Computed values

| Compound | Space group | System | Theory | Remark | Result | experimental value |
|---|---|---|---|---|---|---|
| AlCu₃Ti₂ | No. 194 | - | rVV10 | - | density of states within about 0.4 eV of the Fermi level 0.896 states/eV per atom; spin polarisation near the Fermi level 19.51 %; largest spin moment on one atom 0.880 μB | - |
| V | No. 223 | (001) slab, 8.9 Å thick layer | MS-PBEl | - | work function 4.19 eV | V (bcc, Im-3m): work function = 4.3 eV (photoelectric emission) |
| Cd₂OS | No. 156 | neutral vacant Cd site (next to 1 O), 36-atom supercell | r2SCAN | doubtful: the result may have an error that comes from the set-up or the analysis | mean outward shift of the defect site's first shell of neighbours 0.204 Å | - |
| AgIn4 | I4/mmm | (110) surface, 9.3 Å film | r2SCAN | - | work function 4.07 eV | - |
| AuVTi₂ | No. 123 | substitutional Cd impurity at the Au site, 1 in every 8 substituted | PBEsol | - | density of states within about 0.4 eV of the Fermi level 1.169 states/eV per atom | - |
| AgNa₂Cl₃ | No. 12 | - | r2SCAN | - | volume 21.7 Å³ per atom | - |
| Rh₂CaSrGe₂ | No. 99 | substitutional Sc impurity at the Ca site, 1 in every 4 substituted | r²SCAN+D3(BJ)-ATM+SOC | - | substitution energy -0.06 eV | - |
| GaZn₂NiIr₂Zr₃ | No. 8 | - | r2SCAN | - | lattice constant a 7.113 Å; lattice constant b 12.41 Å; lattice constant c 3.376 Å | - |